Neutral interstitial sulfur in tungsten titanium tin sulfide (WTiSn2S8) in C2/m (24-atom cell, from the pure elements) was studied in r²SCAN (remark: doubtful: the cell's symmetry or starting geometry may have kept it from a lower structure), where its defect formation enthalpy ΔH_f equals 2.68 eV.
Within GAM, the (010) La4N2SSe2 surface in C2/m (4.0 Å film) is found to have a computed energy gap of 1.42 eV.
LaRuIrB2 in I-4m2 was studied in GGA-PBEsol, where its enthalpy of formation equals -0.58 eV atom⁻¹.
Hg substituting for Au in BaAu3Ga2 in P6/mmm (1 in 18) was studied in r²SCAN, where its unit cell dimension a equals 6.180 Å, its lattice parameter c equals 3.968 Å, its average bond length at the dopant site (4 nearest neighbors) equals 2.812 Å and its lattice volume change on a per-atom basis equals 0.711 %.
Within r²SCAN, LaPS in Pnma is found to have an enthalpy of formation of -1.92 eV atom⁻¹.
the (11-20) Sc3GeS2 surface in P-3m1 (3.7 Å film) was studied in r2SCAN+SOC (remark: doubtful: it includes the strain energy of another functional's geometry), where its E_surf equals 1.17 J/m2.
Zn7Al intermetallic in P-6m2 was studied in HSE, where its near-Fermi-level density of states (DOS, window half-width ≈ 0.4 eV) equals 0.186 states/eV per atom.
Within r2SCAN+SOC, a neutral tellurium-on-selenium antisite defect (site 2 of 3) in TaWSe3Te in Imm2 (24-atom cell, from the pure elements) (remark: doubtful: it includes the strain energy of another functional's geometry) is found to have a defect formation enthalpy ΔH_f of 0.82 eV.